Computed values

Crystal & Space group & Theory & Result \\
\hline
Co2PdNb4Se12 & C2/m & r2SCAN+rVV10 & cobalt electric field gradient (Vzz) -4.78 ×10²¹ V/m²; asymmetry parameter of the electric field gradient at Co 0.46; Co quadrupolar coupling constant CQ (absolute value) 48.6 MHz; highest Co NQR frequency 10.2 MHz \\
Ba3In2Al2 & C2/m & r2SCAN meta-GGA & indium electric field gradient (Vzz) -14.3 ×10²¹ V/m²; asymmetry parameter of the electric field gradient at In 0.84; In quadrupolar coupling constant CQ (absolute value) 267 MHz; highest In NQR frequency 41.8 MHz; aluminum electric field gradient (Vzz) 1.53 ×10²¹ V/m²; asymmetry parameter of the electric field gradient at Al 0.59 \\
Sc5Cu & C2/m & r2SCAN meta-GGA & copper electric field gradient (Vzz) -1.57 ×10²¹ V/m²; asymmetry parameter of the electric field gradient at Cu 0.75; Cu quadrupolar coupling constant CQ (absolute value) 8.37 MHz; highest Cu NQR frequency 4.56 MHz \\
Mg3RuPd2Sn3 & P-62m & r2SCAN meta-GGA & magnesium electric field gradient (Vzz) 0.59 ×10²¹ V/m²; asymmetry parameter of the electric field gradient at Mg 0.12; Mg quadrupolar coupling constant CQ (absolute value) 2.83 MHz; highest Mg NQR frequency 0.846 MHz; ruthenium electric field gradient (Vzz) 10.7 ×10²¹ V/m²; asymmetry parameter of the electric field gradient at Ru 0.00 \\
otavite (cadmium carbonate) & R-3c & r2SCAN meta-GGA & cadmium electric field gradient (Vzz) -2.21 ×10²¹ V/m²; asymmetry parameter of the electric field gradient at Cd 0.00; carbon electric field gradient (Vzz) 2.95 ×10²¹ V/m²; asymmetry parameter of the electric field gradient at C 0.00; oxygen electric field gradient (Vzz) 12.1 ×10²¹ V/m²; asymmetry parameter of the electric field gradient at O 0.98 \\
Ti8Cu3Zn & P4/mmm & r2SCAN meta-GGA & zinc electric field gradient (Vzz) -1.65 ×10²¹ V/m²; asymmetry parameter of the electric field gradient at Zn 0.00; Zn quadrupolar coupling constant CQ (absolute value) 4.86 MHz; highest Zn NQR frequency 1.46 MHz \\
SrSnSi3O9 & P-6c2 & r2SCAN meta-GGA & silicon electric field gradient (Vzz) 2.50 ×10²¹ V/m²; asymmetry parameter of the electric field gradient at Si 0.63 \\
La3RhAg & P-1 & r2SCAN meta-GGA & rhodium electric field gradient (Vzz) 12.2 ×10²¹ V/m²; asymmetry parameter of the electric field gradient at Rh 0.93; silver electric field gradient (Vzz) 3.84 ×10²¹ V/m²; asymmetry parameter of the electric field gradient at Ag 0.67 \\
Au4Zn3Ga & I4/mmm & r2SCAN meta-GGA & gallium electric field gradient (Vzz) 0.55 ×10²¹ V/m²; asymmetry parameter of the electric field gradient at Ga 0.00; Ga quadrupolar coupling constant CQ (absolute value) 2.27 MHz; highest Ga NQR frequency 1.14 MHz \\
Fe3Al13 & R3c & r2SCAN meta-GGA & iron electric field gradient (Vzz) 3.07 ×10²¹ V/m²; asymmetry parameter of the electric field gradient at Fe 0.07 \\
ZnNiCr4S8 & F-43m & r2SCAN meta-GGA & zinc electric field gradient (Vzz) -0.023 ×10²¹ V/m²; asymmetry parameter of the electric field gradient at Zn 0.00; Zn quadrupolar coupling constant CQ (absolute value) 0.067 MHz; highest Zn NQR frequency 0.020 MHz; nickel electric field gradient (Vzz) -6.63 ×10²¹ V/m²; asymmetry parameter of the electric field gradient at Ni 0.00 \\
CaAg2As2 & I4/mmm & r2SCAN meta-GGA & arsenic electric field gradient (Vzz) 19.8 ×10²¹ V/m²; asymmetry parameter of the electric field gradient at As 0.00; As quadrupolar coupling constant CQ (absolute value) 149 MHz; highest As NQR frequency 74.5 MHz \\
CoTe2O5 & Pnma & r2SCAN+U & cobalt electric field gradient (Vzz) 8.94 ×10²¹ V/m²; asymmetry parameter of the electric field gradient at Co 0.37; Co quadrupolar coupling constant CQ (absolute value) 90.8 MHz; highest Co NQR frequency 19.2 MHz \\
BaNiPu2N4 & Cmcm & r2SCAN meta-GGA & barium electric field gradient (Vzz) 13.7 ×10²¹ V/m²; asymmetry parameter of the electric field gradient at Ba 0.59; Ba quadrupolar coupling constant CQ (absolute value) 78.3 MHz; highest Ba NQR frequency 41.4 MHz; nickel electric field gradient (Vzz) 4.82 ×10²¹ V/m²; asymmetry parameter of the electric field gradient at Ni 0.19 \\
CsHIF & Cm & r2SCAN+rVV10 & cesium electric field gradient (Vzz) 3.37 ×10²¹ V/m²; asymmetry parameter of the electric field gradient at Cs 0.12; Cs quadrupolar coupling constant CQ (absolute value) 0.280 MHz; highest Cs NQR frequency 0.060 MHz; hydrogen electric field gradient (Vzz) 3.17 ×10²¹ V/m²; asymmetry parameter of the electric field gradient at H 0.03 \\
CaPdUSe3 & P21/m & r2SCAN meta-GGA & calcium electric field gradient (Vzz) 1.35 ×10²¹ V/m²; asymmetry parameter of the electric field gradient at Ca 0.45; Ca quadrupolar coupling constant CQ (absolute value) 1.33 MHz; highest Ca NQR frequency 0.279 MHz \\